{"formula": "w-BN(11-20) surface", "sg": "P63mc, hexagonal", "case": "slab thickness = 6.4 Å", "xc": "PBE", "E_vac − E_VBM [eV]": 6.47}
{"formula": "Al4P2AsSb", "sg": "Pm", "case": "Sn substituting for As, 1 in 4", "xc": "SevenNet-0 (machine-learned potential)", "substitutional energy [eV]": 1.62}
{"formula": "ordered Zn0.75Hg0.25S", "sg": "P-43m, cubic", "xc": "WC", "remark": "doubtful: it includes the strain energy of another functional's geometry", "mixing enthalpy with respect to F-43m ZnS and F-43m HgS [meV atom⁻¹]": 16.84}
{"formula": "Ni3S2", "case": "(10-11) thin film, roughly 12 Å in thickness, outermost Ni sites occupied by Ga", "xc": "AM05", "computed band gap [eV]": 0.00}
{"formula": "ordered Si0.5Ge0.25Sn0.25", "sg": "Pmm2, orthorhombic", "xc": "PBEsol", "cell length a [Å]": 4.056, "cell parameter along the b axis [Å]": 4.081, "unit-cell edge length c [Å]": 5.785}
{"formula": "ordered In0.4Ga0.4Al0.2P", "sg": "Cm, monoclinic", "xc": "PBEsol", "cell length a [Å]": 6.877, "cell parameter along the b axis [Å]": 3.971, "unit-cell edge length c [Å]": 16.44}
{"formula": "pyrite-type NiS2", "xc": "PBEsol", "electronic density of states near the Fermi level (within about 0.4 eV) [states/eV per atom]": 0.703}
{"formula": "ordered WSe1.5Te0.5", "sg": "P21/m, monoclinic", "xc": "PBE+D3(BJ)", "computed lowest direct band-gap energy E_dir [eV]": 0.981}
{"formula": "NbWS2Se2", "sg": "Cm, monoclinic", "case": "2D sheet, 1-layer", "xc": "PBE+D3(BJ)", "ΔHf [eV/atom]": -0.75}
{"formula": "SrLaBi(100) surface", "sg": "I4/mmm, tetragonal", "case": "slab thickness = 7.3 Å", "xc": "PBE", "average nearest-neighbour interatomic distance [Å]": 3.399, "height difference between the highest and lowest nuclei in the film [Å]": 6.035, "shortest nearest-neighbor distance [Å]": 3.241}
{"formula": "ordered In0.5Ga0.5N", "sg": "Cm, monoclinic", "xc": "r2SCAN", "cell length a [Å]": 12.38, "cell parameter along the b axis [Å]": 3.352, "unit-cell edge length c [Å]": 8.017}
{"formula": "InGa2PSb2(100) surface", "sg": "I-4m2, tetragonal", "case": "slab thickness = 6.4 Å", "xc": "PBEsol", "average nearest-neighbour interatomic distance [Å]": 2.547, "height difference between the highest and lowest nuclei in the film [Å]": 5.084, "shortest nearest-neighbor distance [Å]": 2.338}